Simulation summary

compound  symmetry  functional  theoretical bandgap [eV]
MgTiF6  R-3  LDA  5.0